DFT results

Formula	Space group	Case	Theory	Remark	Result
rhombohedral Zr3TaC2N2	R-3m	-	DFT-LDA	-	density of states within about 0.2 eV of the Fermi level 0.308 states/eV per atom
rock-salt TiC	-	-1% [111] uniaxial strain	r2SCAN meta-GGA	-	density of states within about 0.2 eV of the Fermi level 0.129 states/eV per atom; energy relative to the unstrained cell 1.324 meV/atom; uniaxial stress, positive in tension -4.327 GPa
tetragonal Ba2V2Se2OF2	I4/mmm	-	BEEF-vdW	not the ground state	density of states within about 0.2 eV of the Fermi level 0.439 states/eV per atom; spin polarisation near the Fermi level 73.10 %; largest spin moment on one atom 2.417 μB
Pd3SeS5	P3m1	-	r2SCAN meta-GGA	doubtful	density of states within about 0.2 eV of the Fermi level 0.327 states/eV per atom
CsCl-type RhIn	Pm-3m	-3% isotropic strain within the (001) plane	HSE03	-	density of states within about 0.2 eV of the Fermi level 0.260 states/eV per atom; mean Fermi velocity 8.513 10⁵ m/s; mean in-plane stress, positive in tension -1.311 GPa
hexagonal Hf2InN	P63/mmc	(11-20) in-plane biaxial strain of +3%, no out-of-plane cell relaxation	r2SCAN meta-GGA	-	density of states within about 0.2 eV of the Fermi level 0.366 states/eV per atom; energy relative to the unstrained cell 32.58 meV/atom; mean in-plane stress, positive in tension 9.564 GPa
cubic ZrPtRuZn	F-43m	-	TPSS	-	density of states within about 0.2 eV of the Fermi level 0.143 states/eV per atom
tetragonal V4C	I41/amd	-	LAK	-	density of states within about 0.2 eV of the Fermi level 0.557 states/eV per atom
monoclinic Ti3Ge5As	C2	-	optPBE-vdW	-	density of states within about 0.2 eV of the Fermi level 0.400 states/eV per atom
trigonal Fe3PtNi2	P3m1	-	r2SCAN meta-GGA	-	density of states within about 0.2 eV of the Fermi level 0.877 states/eV per atom; spin polarisation near the Fermi level -67.14 %; largest spin moment on one atom 3.071 μB
orthorhombic TiRu3RhAl3	Amm2	-	optB88-vdW	-	density of states within about 0.2 eV of the Fermi level 0.467 states/eV per atom
orthorhombic Pd4Au	Immm	(010) in-plane biaxial strain of +1.5%, no out-of-plane cell relaxation	HSEsol	-	density of states within about 0.2 eV of the Fermi level 0.936 states/eV per atom; energy relative to the unstrained cell 7.741 meV/atom; mean in-plane stress, positive in tension 5.350 GPa